r²SCAN+rVV10 gives the (010) surface of ScGaN2 (space group C2/m) (4.6 Å film) (remark: doubtful: the cell's symmetry or starting geometry may have kept it from a lower structure) a work function Φ of 3.95 eV. GAM gives a S5SeZn6(10-10) slab (space group P31m) (5.7 Å thick film) (remark: doubtful: it includes the strain energy of another functional's geometry) a surface energy σ of 0.39 J m-2.